At the CCSD(T) with measured sublimation enthalpies and rev-vdW-DF2's formation energy of the solid level, the reaction Ru(tmm)(CO)3(g) + SiH3CH3(g) → RuSi(s) + 5/3 CH3CCH(g) + 3 CO(g) + 8/3 H2(g) (tmm: trimethylenemethane) shows a reaction enthalpy at 298 K of 2.96 eV.
According to DD-PBE0 + transition-state theory with r²SCAN prefactors, O-vacancy defect in amorphous In$_2$O$_3$ (180-atom supercell, sample 6) (remark: a learned potential made the glass; not checked against measurements; the highest saddle's energy is only estimated; corrected for the glass's own relaxation) has an activation energy of the defect's diffusivity (charge +2, 100 to 400 °C) of 1.08 eV and a log10 of the diffusivity's Arrhenius prefactor in cm²/s (charge +2, 100 to 400 °C) of -1.3.
At the r²SCAN+rVV10 level, C substituting for N at the 180° domain wall on (21$\bar{3}$0) in wurtzite AlN (IDB* with kinks every 2½ cells, wall stepping by motion of these kinks, +4% biaxial strain perpendicular to the polar axis, charge state -1, one defect per 83 Å² of wall area) shows a shortest bond of C (at its best place at the wall) of 1.92 Å, a Bader charge of C (at its best place at the wall) of -3.11 e, a shortest bond of C (in its preferred domain) of 1.93 Å and a Bader charge of C (in its preferred domain) of -3.09 e.
According to B2GP-PLYP-D3(BJ)//ωB97X-D3(BJ), the gas-phase dissociation Al(NMe2)2 → Al(NMe2) + NMe2 (remark: not checked against measurements) has a bond dissociation energy at 0 K of 2.01 eV.
At the ωB97X-D3(BJ) level, the vapor-phase conversion of NbCl$_5$ and Al(C$_2$H$_5$)$_3$ into Nb(C$_2$H$_5$)Cl$_4$ and Al(C$_2$H$_5$)$_2$Cl by exchange of ligands shows a transition-state entropy at 298 K and 1 bar (relative to the separated reactants, singlet path, step 2 of 2) of -197.1 J/(mol K) and a zero-point contribution to the transition-state enthalpy (relative to the separated reactants, singlet path, step 2 of 2) of 7.7 kJ/mol.
According to rev-vdW-DF2, scission of surface-bound CH$_2$OH into surface-bound CH$_2$ and OH on Ir(211) has a C-O distance in the transition state (breaking bond) of 2.15 Å, a magnitude of the transition state's imaginary frequency (rigid slab) of 256 cm-1, a net Bader charge on the adsorbate in the transition state of -0.31 e and a zero-point correction to the forward barrier of -0.11 eV.
At the PBE0-D3(BJ)//ωB97X-D3(BJ) level, gaseous Si(nPr) (name: propylsilicon) (remark: not checked against measurements) shows a vertical ionization energy of 7.03 eV, an adiabatic ionization energy of 6.65 eV, a vertical electron affinity of 0.87 eV and an anion vertical detachment energy of 1.02 eV.
At the DFT (PBEsol) level, a single Mg atom adsorbed on Cu(100) (remark: the same calculation in r2SCAN+rVV10 missed its lab check on barriers) shows a hopping diffusion barrier in the easiest direction of 0.282 eV.
At the DFT (r2SCAN) level, an O vacancy with added 2 H near the interface of amorphous Al2O3 on amorphous InGaZnO4 (2.0 Å into the amorphous Al2O3 from interface 1) (remark: one site in one model; the passivant doesn't stay bonded at the defect; its depth differs with its charge; this method missed its lab check) shows a O-H bond length (charge state +4) of 0.998 Å, a harmonic O-H stretch wavenumber (charge state +4) of 3041 cm-1, an anharmonic O-H stretch wavenumber (charge state +4) of 2654 cm-1, a harmonic O-D stretch wavenumber (charge state +4) of 2214 cm-1 and an anharmonic O-D stretch wavenumber (charge state +4) of 2013 cm-1.
At the a collision-limit estimate on PBE0-D3(BJ) level, the gas-phase reaction YCp2(OMe) → YCp2 + OMe (remark: not checked against measurements) shows a log10 of an upper bound on the high-pressure rate constant in s⁻¹ (200 °C) of -32.3, a log10 of an upper bound on the high-pressure rate constant in s⁻¹ (300 °C) of -23.5 and a log10 of an upper bound on the high-pressure rate constant in s⁻¹ (400 °C) of -17.3.
According to transition-state theory on rev-vdW-DF2//r²SCAN+rVV10, the reaction Ru(PhEt)(Et-chd) → Ru(PhEt)* + Et-chd* (Ru(PhEt)(Et-chd) = (1-ethyl-1,4-cyclohexadiene)(ethylbenzene)ruthenium) at a full inhibitor layer of trimethoxy(propyl)silane (bound by Si(nPr)(OMe)3 → SiC5H13O2* + CH3O*; 1.7 per nm²) on pristine TiN(100) (cell footprint 1.78 nm², gas pressure set to 10 Pa) (remark: not checked against measurements; from a constrained structure, not a true saddle; its electronic state is in doubt; with estimated vibrations) has a log10 of the rate constant of the reaction from the adsorbed state in s⁻¹ (250 °C) of -30.5.
At the DFT (r2SCAN) level, amorphous SiO$_2$ with one OH group to six Si, containing one interstitial La atom (q = +1, midgap Fermi level, mean over the most stable site in each supercell) (remark: not checked against measurements; the glass is a bond-switching model) shows a solution energy (against bulk La) of -4.26 eV and a solution energy (against a free La atom) of -8.19 eV.
According to r²SCAN + T-matrix and Boltzmann transport, silicon on the arsenic site (SiAs) in aluminum arsenide AlAs (charge state -1, free-carrier scattering neglected) (remark: this method missed its lab check on dopants that give free carriers; the defect's scattering is probably a little low) has a threshold defect concentration (lowering the lattice thermal conductivity at 300 K by 10%) of 1.4e+19 cm⁻³ and a threshold defect concentration (lowering the lattice thermal conductivity at 300 K by 50%) of 2.2e+20 cm⁻³.
According to r²SCAN + one-dimensional multiphonon theory with HSE06 coupling, the complex formed by sulfur on the oxygen site and the oxygen vacancy (SO–VO) in quartz (SiO$_2$) [P3$_2$21] (N↑ − N↓ equivalent to 1 μB at q = +1 and 0 μB at q = 0, higher-lying local minimum at q = 0) (remark: one charge is never the lowest (negative U); other routes probably dominate; such values missed their lab check badly, and real capture can be far faster) has a direct multiphonon capture cross-section at 300 K (electron capture at charge +1) of 4.6e-15 cm².
According to DFT (r2SCAN), La dissolved interstitially in amorphous silicon nitride SiN:H with 20% H (q = 0, ensemble mean over amorphous models, lowest-energy site in each) (remark: not checked against measurements; the glass is a bond-switching model; charge or spin leaves the guest in some cells; the guest binds to a flaw of the glass in some cells) has a solution energy (against bulk La) of -2.22 eV and a solution energy (against a free La atom) of -6.15 eV.
According to transition-state theory on optB88-vdW//r²SCAN+rVV10, bis(ethylcyclopentadienyl)ruthenium adsorbed on a full inhibitor layer of pivalic acid (bound by tBuCOOH + NH2* → C5H9O2* + NH3; 3.4 per nm²) on amorphous Si3N4 with 4.3 NH2 and 4.3 NH per nm² (1.16 nm² cell) (remark: not checked against measurements; one patch of a glass that a learned potential made; the slab has a lower form; with estimated vibrations) has a log10 of the rate constant of molecular desorption in s⁻¹ (150 °C) of 9.5, a log10 of the rate constant of molecular desorption in s⁻¹ (250 °C) of 11.2 and a log10 of the rate constant of molecular desorption in s⁻¹ (350 °C) of 12.3.
At the a collision-limit estimate on ωB97M(2)//PBE0-D3(BJ) level, the gas-phase reaction ZrF3Cl → ZrF2Cl + F (remark: not checked against measurements) shows a log10 of an upper bound on the high-pressure rate constant in s⁻¹ (200 °C) of -53.3, a log10 of an upper bound on the high-pressure rate constant in s⁻¹ (300 °C) of -41.0 and a log10 of an upper bound on the high-pressure rate constant in s⁻¹ (400 °C) of -32.3.
According to LAK on r²SCAN geometries, an In atom (with a share of the trapped electrons; neighbours O at 2.07, 2.07 and 2.14 Å; nearest metal In at 2.66 Å; 2.84 Å from the defect) at an O vacancy holding one H (charge -1; as H on metal; the missing O was bonded to 1 In, 1 Ga and 1 Zn; nearest metals Zn at 1.5 Å, Ga at 2.0 Å, In at 2.8 Å, In at 3.2 Å and Ga at 3.3 Å) in amorphous InGaZnO$_4$ generated with a cooling rate of 270 K/ps (remark: such values missed their lab check, which had only other elements; a learned potential made the glass; it may ionize in a larger cell; metals trap two of the electrons, and in HSE06 such forms are almost never as stable as charge +1) has a quadrupole coupling C_Q of ¹¹⁵In of 271 MHz and a field-gradient asymmetry η of 0.44.
According to r²SCAN+rVV10, bis(2,4-dimethylpentadienyl)ruthenium adsorbed on a full inhibitor layer of acetylacetone (enol) (bound by Hacac → C5H7O2* + ½ H2; 2.5 per nm²) on bare Ru(0001) (1.57 nm² cell) has a shortest distance from the molecule's H to an inhibitor's O of 2.52 Å, a height of the precursor's Ru above the undisturbed layer's top heavy atom of 0.9 Å and a net Bader charge of the adsorbed molecule of 0.01 e.
According to r²SCAN + SOC + Boltzmann transport with a constant relaxation time, MgOs3B4 [Cmcm] (r2SCAN structure, axes a < c < b) (remark: the same calculation in r2SCAN missed its lab check on Hall coefficients for a constant mean free path; so anisotropic that a polycrystal's value can lie far from the mean) has an ordinary weak-field Hall coefficient at 295 K (negative if electron-like) (field along a) of -5.32 ×10⁻¹⁰ m³/C, an ordinary weak-field Hall coefficient at 295 K (negative if electron-like) (field along b) of 1.83 ×10⁻¹⁰ m³/C, an ordinary weak-field Hall coefficient at 295 K (negative if electron-like) (field along c) of -4.22 ×10⁻¹⁰ m³/C and an ordinary weak-field Hall coefficient at 295 K (negative if electron-like) (averaged over directions) of -2.57 ×10⁻¹⁰ m³/C.
At the DFT (r2SCAN) level, an O atom (bonded to 1 In, 2 Ga and 1 Zn; to 2 Ga and 1 Zn without the defect; 2.41 Å from the defect) at an O vacancy holding one H (charge -1; as H on metal; the missing O was bonded to 2 In, 1 Ga and 1 Zn; nearest metals In at 2.0 Å, In at 2.2 Å, Ga at 2.2 Å, Zn at 2.3 Å and Ga at 3.5 Å) in non-crystalline In–Ga–Zn oxide with [In]:[Ga]:[Zn] = 1:3:2 (remark: not checked against measurements; a learned potential made the glass; metals trap two of the electrons, and in HSE06 such forms are almost never as stable as charge +1; without the cell's charged background, about 0.2 eV higher per unit of positive charge; with the core hole its sign may differ) shows an initial-state O 1s binding-energy shift (relative to its element's mean in the defect-free film) of -0.03 eV and an initial-state O 1s binding-energy shift (relative to the same atom without the defect) of 0.29 eV.
At the detailed balance with unit sticking on rev-vdW-DF2 level, BH$_2$Cl(ads) on Mo(110) (remark: this method missed its lab check on binding energies) shows a log10 of the desorption rate constant in s⁻¹ (200 °C) of -11.4, a log10 of the desorption rate constant in s⁻¹ (300 °C) of -6.4 and a log10 of the desorption rate constant in s⁻¹ (400 °C) of -3.0.
According to hybrid DFT (HSE06), the complex formed by oxygen on the carbon site and the carbon vacancy (OC–VC) in 4H-SiC (most stable geometry for each charge state) (remark: not checked against measurements) has a relaxation volume (charge +1, Fermi level at the valence band top) of -2.4 Å³, a relaxation volume (charge +1, Fermi level at the conduction band bottom) of -2.1 Å³, a slope of the formation energy with tensile biaxial strain in the (001) plane (charge +1, Fermi level at the valence band top) of 270 meV/%, a slope of the formation energy with tensile strain under uniaxial stress along [100] (charge +1, Fermi level at the valence band top, minimum over orientations) of -16 meV/% and a slope of the formation energy with tensile strain under uniaxial stress along [100] (charge +1, Fermi level at the valence band top, maximum over orientations) of 168 meV/%.
According to B2GP-PLYP-D3(BJ)//ωB97X-D3(BJ), the gas-phase dissociative electron attachment e⁻ + MePO3H2 → CH3P(O)OH + OH⁻ (parent molecule: methylphosphonic acid) (remark: not checked against measurements) has a thermochemical threshold energy at 0 K of 3.30 eV.
According to LAK on r²SCAN geometries, a Zn atom (bonded to 4 O; 3.16 Å from the defect) at an O vacancy (charge +2; the missing O was bonded to 2 In and 1 Zn; nearest metals In at 2.2 Å, Zn at 2.4 Å, In at 2.4 Å, In at 3.1 Å and Zn at 3.2 Å) in non-crystalline In–Ga–Zn oxide with [In]:[Ga]:[Zn] = 2:1:1 (remark: such values missed their lab check; a learned potential made the glass) has a quadrupole coupling C_Q of ⁶⁷Zn of 49.2 MHz.
At the DFT (PBEsol) level, wurtzite AlN with Dy on 25% of the cation sites (stress-free, one quasi-random Al36Dy12N48 cell) (remark: not checked against measurements) shows a lattice constant a of 3.286 Å and a lattice constant c of 5.128 Å.
According to hybrid DFT (HSE06), germanium on the lanthanum site (GeLa) in cubic La$_2$O$_3$ (at the 8a Wyckoff position, CN = 6 (O), d$_{avg}$ = 2.45 Å, Δμ$_i$ = 0 for all exchanged species, referenced to the pure elements) (remark: a hybrid suits this metal reservoir poorly; not checked against measurements) has a formation energy with Fermi level in mid gap of 5.86 eV, a most stable charge with Fermi level in mid gap of 1 e, a formation energy with Fermi level at valence band top (charge +1) of 3.39 eV and a formation energy with Fermi level at valence band top (charge -1) of 9.50 eV.
At the harmonic transition-state theory on optB88-vdW//rev-vdW-DF2 level, the formation of Mo(NH$_3$)(CO)$_2$* and CO* from Mo(NH$_3$)(CO)$_3$* on the Mo/N-terminated (001) facet of β-phase Mo$_2$N (remark: the same calculation in rev-vdW-DF2 missed its lab check on barriers; only an estimate, as no saddle converged) shows a log10 of the forward rate constant in s⁻¹ (200 °C) of 10.3, a log10 of the forward rate constant in s⁻¹ (300 °C) of 10.8 and a log10 of the forward rate constant in s⁻¹ (400 °C) of 11.1.
According to HSE06 ΔSCF on r²SCAN geometries, the complex formed by zinc on the aluminum site and the nitrogen vacancy (ZnAl–VN) in aluminum nitride AlN (charge 0, atom: Zn with 3 N at 2.02 Å, part of the defect) (remark: such values missed their lab check, which had only other elements) has a core-level Zn 2p binding-energy shift (relative to Zn on Al's site at charge -1) of 1.02 eV.
At the r²SCAN + T-matrix and Boltzmann transport level, tungsten on the gallium site (WGa) in gallium phosphide GaP (defect density 1e20 cm-3, +1 charge state, 2 unpaired spins, electron-phonon scattering not included) (remark: this method missed its lab check on dopants that give free carriers; the defect's scattering is probably a little low; leaves out scattering by the defect's spin or reorientation) shows a lattice thermal conductivity at 300 K (with only the defect's force-constant change) of 70.8 W/(m K).
According to HSE06 + Boltzmann transport with a constant mean free path, Hf$_2$Pt$_3$ intermetallic [I4/mmm] (r2SCAN-optimized geometry) (remark: the same calculation in r2SCAN missed its lab check; the lattice has imaginary phonons at 295 K in one or more functionals) has an apparent carrier density from the size of the mean Hall coefficient at 295 K of 5.65 ×10²² cm⁻³ and a Hall mobility at 295 K per nm of mean free path of 0.816 cm²/(V s).
At the rev-vdW-DF2 level, the reaction CH2* → CH* + H* on Si-terminated hexagonal MoSi2(10-11) (remark: this method missed its lab check) shows an activation barrier from the adsorbed reactant of 0.81 eV.